Simulation summary

crystal; case; functional; r(Ge–O) (newly formed bond, product) [Å]; r(Ge–H) (newly formed bond, product) [Å]
Ge(110) surface with each topmost Ge atom bonded to one H atom; "etch step (*Ge)(*GeH)Ge(OH)2 + H2O(g) → (*Ge)Ge(OH)3 + *GeH2 (H2O breaking the Ge-Ge chain bond; once the site has reacted with 1 H2O), 1.36 nm² cell"; r2SCAN+rVV10; 1.80; 1.53